DFT results

We ran r2SCAN on a neutral S vacancy (site 2 of 4) in Zn6S4SeTe (Cm) (36-atom cell, from the pure elements) and found that its energy of formation is 4.24 eV.
We ran PET-OMat-S (machine-learned potential) on a neutral Na interstitial in Cs2NaFeBr6 (I4/mmm) (30-atom cell, from the pure elements) (remark: not the ground state) and found that its energy of formation is -1.85 eV.
When a neutral Rh-on-Ru antisite in RuRh2Pt (I-4m2) (32-atom cell, from the pure elements) is calculated with PBEsol, the energy of formation is -0.14 eV.
We ran r2SCAN on a neutral zirconium vacancy (VZr) in Ge3 N8 Si1 Zr2 (Imm2, no. 44) (vs. pure elements, 28 atoms/cell) and found that its energy of formation is 10.74 eV.
We ran PET-MAD-S 1.6 (machine-learned potential) on neutral indium on the tellurium site (InTe) in In7 Te1 (Fm$\bar{3}$m, no. 225) (tellurium-rich, 32 atoms/cell) and found that its energy of formation is 0.75 eV.
We ran LDA on a neutral native selenium interstitial (Se$_{\mathrm{i}}$) in Cd4 S1 Se3 (Amm2, no. 38) (vs. pure elements, 32 atoms/cell) (remark: doubtful: it includes the strain energy of another functional's geometry) and found that its energy of formation is 1.06 eV.
We ran optB88-vdW on a neutral bromine vacancy (VBr) in Br2 H4 Mn1 O2 (C2/m, no. 12) (vs. pure elements, 36 atoms/cell) (remark: not the ground state; doubtful: it includes the strain energy of another functional's geometry) and found that its energy of formation is 3.92 eV.
We ran r2SCAN on a neutral Ta vacancy (13-fold site) in a sheet of Ta2Se (54-atom cell, Se-rich) and found that its energy of formation is -0.35 eV.
We ran SevenNet-l3i5 (machine-learned potential) on a neutral Ga vacancy in TiCoPtGa (R3m) (32-atom cell, from the pure elements) and found that its energy of formation is 1.30 eV.
When a neutral hafnium vacancy (VHf) (13-fold site) in Hf5 Se4 (I4/m, no. 87) (hafnium-rich, 27 atoms/cell) is calculated with PBEsol, the energy of formation is 1.67 eV.
We ran N12 on a neutral hydrogen vacancy (VH) (site 2 of 2) in H2 Hf1 Se1 (R3m, no. 160) (vs. pure elements, 32 atoms/cell) (remark: doubtful: it includes the strain energy of another functional's geometry) and found that its energy of formation is 0.34 eV.
When neutral palladium on the nickel site (PdNi) in Mg1 Ni1 Pd1 Sc1 (F$\bar{4}$3m, no. 216) (vs. pure elements, 32 atoms/cell) is calculated with r2SCAN, the energy of formation is -1.12 eV.
We ran r2SCAN on a neutral carbon vacancy (VC) (site 1 of 8) in C8 Mo1 Si3 Ta4 (P3m1, no. 156) (vs. pure elements, 48 atoms/cell) and found that its energy of formation is 2.20 eV.
When a neutral Bi vacancy in ScZrBi (I4/mmm) (30-atom cell, from the pure elements) is calculated with PBEsol, the energy of formation is 3.78 eV.
We ran PBEsol on a neutral iridium vacancy (VIr) in Co3 Ir3 Ru1 (P6$_{3}$/m, no. 176) (vs. pure elements, 28 atoms/cell) and found that its energy of formation is 2.01 eV.
We ran vdW-DF-cx on neutral carbon in an interstitial position (C$_{\mathrm{i}}$) in chromium monosilicide (CrSi) (P4/nmm, no. 129) (chromium-rich, 32 atoms/cell) (remark: doubtful: it includes the strain energy of another functional's geometry) and found that its energy of formation is 2.14 eV.